Crystal & Case & Functional & r(O–H) (newly formed bond, product) [Å] \\
\hline
(101̄0) α-quartz SiO₂ bearing 7.6 vicinal OH groups per nm² & etch step (*O)SiF3 + H2O(g) → *OH + SiF3(OH)(g) (H2O breaking the last Si-O back bond; once the site has reacted with 2 HF), lateral cell size: 1.31 nm² & r2SCAN+rVV10 & 0.97 \\